Simulation summary

SnBi2CaO6 (R3, No. 146) was studied in DFT (r2SCAN), where its powder d equals 8.01 pm/V, its largest d with pump and harmonic polarised alike equals 10.9 pm/V and its Miller ratio equals 0.122 pm/V.